Simulation summary

According to r2SCAN, CuF$_2$MgO (P2/m, no. 10) has a density of 4.42 g/cm³, an energy above competing phases of 39 meV/atom and a cohesive energy of 4.61 eV/atom.

At the r2SCAN level, BaSn2O5 (C2/m) shows a density of 6.38 g/cm³, an energy above competing phases of 99 meV/atom and a cohesive energy of 4.99 eV/atom.

According to r2SCAN+rVV10, RhS$_3$Ti (P2$_1$/m, no. 11) has a density of 4.75 g/cm³, an energy above competing phases of 51 meV/atom, a cohesive energy of 5.11 eV/atom and a states at Fermi level of 0.42 per eV per atom.

According to r2SCAN, F$_7$Na$_2$Os (P6$_3$mc, no. 186) has a density of 4.43 g/cm³, an energy above competing phases of 31 meV/atom and a cohesive energy of 4.08 eV/atom.

According to r2SCAN, Ga$_2$O$_3$Pd (Cm, no. 8) has a density of 7.16 g/cm³, an energy above competing phases of 67 meV/atom, a cohesive energy of 4.72 eV/atom and a states at Fermi level of 0.20 per eV per atom.

At the r2SCAN+U level, Co$_2$Fe$_6$O$_{20}$P$_3$V (P1, no. 1) shows a density of 4.20 g/cm³ and an energy above competing phases of 15 meV/atom.

At the r2SCAN level, AgAl$_2$Cr (Fm-3m, no. 225) shows a density of 5.68 g/cm³, an energy above competing phases of 158 meV/atom, a cohesive energy of 3.39 eV/atom and a states at Fermi level of 0.37 per eV per atom.

According to r2SCAN, Cd$_2$Cu$_2$O$_5$ (C2/c, no. 15) has a density of 6.34 g/cm³, an energy above competing phases of 50 meV/atom and a cohesive energy of 3.59 eV/atom.

At the r2SCAN level, Au$_3$Fe$_3$MoSnZn (P4mm, no. 99) shows a density of 12.05 g/cm³, an energy above competing phases of 100 meV/atom, a cohesive energy of 3.84 eV/atom and a states at Fermi level of 0.48 per eV per atom.

At the r2SCAN level, AlC$_2$Cr$_2$Ta (P6$_3$/mmc, no. 194) shows a density of 7.87 g/cm³, an energy above competing phases of -10 meV/atom, a cohesive energy of 5.95 eV/atom and a states at Fermi level of 0.29 per eV per atom.

According to rev-vdW-DF2, S$_2$Sn$_2$Te (R-3m, no. 166) has a density of 5.55 g/cm³, an energy above competing phases of 154 meV/atom and a states at Fermi level of 0.57 per eV per atom.

At the r2SCAN level, Ir₅Bi (P1̄) shows a density of 17.74 g/cm³, an energy above competing phases of 45 meV/atom and a states at Fermi level of 0.76 per eV per atom.

At the r2SCAN level, B$_2$Pd$_3$ (Pmn2$_1$, no. 31) shows a density of 9.36 g/cm³, an energy above competing phases of 47 meV/atom, a cohesive energy of 5.14 eV/atom and a states at Fermi level of 0.26 per eV per atom.

According to r2SCAN+rVV10, Fe$_2$S$_2$Se (P-1, no. 2) has a density of 5.07 g/cm³, an energy above competing phases of 52 meV/atom, a cohesive energy of 4.19 eV/atom and a states at Fermi level of 0.12 per eV per atom.

According to r2SCAN+rVV10, Cs2Mg3Te4 (Ibam) has a density of 4.19 g/cm³, an energy above competing phases of -55 meV/atom and a cohesive energy of 3.12 eV/atom.

According to r2SCAN+rVV10, AlCrGeSe$_5$ (P2/c, no. 13) has a density of 4.45 g/cm³, an energy above competing phases of 9 meV/atom and a cohesive energy of 3.82 eV/atom.

According to r2SCAN, BaPt$_5$Sr$_3$ (Pbcm, no. 57) has a density of 9.87 g/cm³, an energy above competing phases of 9 meV/atom, a cohesive energy of 4.90 eV/atom and a states at Fermi level of 0.31 per eV per atom.

According to r2SCAN+rVV10, Br$_6$SiYb (P-31m, no. 162) has a density of 4.19 g/cm³, an energy above competing phases of 62 meV/atom and a cohesive energy of 3.34 eV/atom.

According to r2SCAN, BaGaNTa$_3$ (Cmcm, no. 63) has a density of 9.93 g/cm³, an energy above competing phases of 99 meV/atom, a cohesive energy of 6.17 eV/atom and a states at Fermi level of 0.53 per eV per atom.

According to r2SCAN+U, AlBMnO$_5$ (Pnma, no. 62) has a density of 3.87 g/cm³ and an energy above competing phases of 71 meV/atom.

At the r2SCAN level, CNb$_2$S$_4$Sr$_3$ (P312, no. 149) shows a density of 4.51 g/cm³, an energy above competing phases of 123 meV/atom, a cohesive energy of 5.51 eV/atom and a states at Fermi level of 0.17 per eV per atom.

According to r2SCAN+rVV10, SSiTe (Cc, no. 9) has a density of 3.73 g/cm³, an energy above competing phases of 48 meV/atom and a cohesive energy of 3.84 eV/atom.

According to r2SCAN+rVV10, PtTe (P6$_3$/mmc, no. 194) (without spin polarization) has a density of 12.39 g/cm³, a cohesive energy of 4.50 eV/atom and a states at Fermi level of 0.559 per eV per atom.

At the r2SCAN level, B$_4$F$_{28}$Li$_4$Si$_3$ (I-43m, no. 217) shows a density of 2.13 g/cm³, an energy above competing phases of 22 meV/atom and a cohesive energy of 5.02 eV/atom.

At the r2SCAN level, Ca3B2N4 (Pm-3m) (no spin) shows a density of 2.59 g/cm³ and a cohesive energy of 5.53 eV/atom. When Ca3B2N4 (β, cubic, Im-3m) is measured, the density is 2.511 g/cm³ (calculated from X-ray cell).

At the r2SCAN+rVV10 level, BiO$_5$RhZn$_2$ (Cmmm, no. 65) shows a density of 7.84 g/cm³, an energy above competing phases of 109 meV/atom, a cohesive energy of 4.17 eV/atom and a states at Fermi level of 0.28 per eV per atom.

At the r2SCAN+rVV10 level, Lu2In3P5 (P2/m) shows a density of 6.07 g/cm³, an energy above competing phases of 150 meV/atom and a cohesive energy of 4.27 eV/atom.

At the r2SCAN level, GaHfO$_5$Sc (P2/m, no. 10) shows a density of 6.08 g/cm³, an energy above competing phases of 26 meV/atom and a cohesive energy of 6.69 eV/atom.

At the r2SCAN+rVV10 level, ZnZrTe3 (C2/m) shows a density of 5.85 g/cm³, an energy above competing phases of 116 meV/atom, a cohesive energy of 3.77 eV/atom and a states at Fermi level of 0.04 per eV per atom.

At the r2SCAN level, delta-AuSn shows a density of 11.39 g/cm³, an energy above competing phases of -33 meV/atom, a cohesive energy of 3.47 eV/atom and a states at Fermi level of 0.32 per eV per atom. In experiments on it, the density is 11.6 g/cm³ (NiAs type).

At the r2SCAN+rVV10 level, Fe$_3$Sb$_2$ (C2/m, no. 12) shows a density of 7.06 g/cm³, an energy above competing phases of 42 meV/atom, a cohesive energy of 4.03 eV/atom and a states at Fermi level of 0.55 per eV per atom.

According to r2SCAN, Ga$_2$IrO$_5$ (C2/m, no. 12) has a density of 8.08 g/cm³, an energy above competing phases of 40 meV/atom, a cohesive energy of 5.00 eV/atom and a states at Fermi level of 0.18 per eV per atom.